Simulation summary

Calculations on Ba4Pt2LiAuAs4 (Imm2) with DFT-PBEsol yield an energy of mixing from Ba2PtAuAs2 and Ba2PtLiAs2 in the P-6m2 structure of 1.629 meV/atom.